When the reaction 1/2 O2(g) → O(surface) on Ge(100)-(2×1) with singly Cl-capped dimer atoms and 18.8 O/nm² adsorbed (1.28 nm² cell) is calculated with HSE06//r²SCAN+rVV10 (remark: r2SCAN+rVV10 missed its lab check on metals; a rebuilt layer, which a real surface needn't reach), the mean reaction energy between zero coverage and this coverage is -2.37 eV and the mean energy of reaction for raising the coverage from 12.5 per nm² to this value is -2.34 eV. We ran HSE06//r²SCAN+rVV10 on the reaction Cl(g) → Cl(surface) on initially unpassivated GaN(10-10) with chlorine adsorbed to an areal density of 8.1 atoms/nm² (0.99 nm² cell) (remark: not checked against measurements; a rebuilt layer, which a real surface needn't reach) and found that its mean reaction energy between zero coverage and this coverage is -2.74 eV.